Calculated properties

## GaAlNAs (11-20) surface [No. 156], 3.6 Å film
DFT (PBE) results
electron affinity: 3.05 eV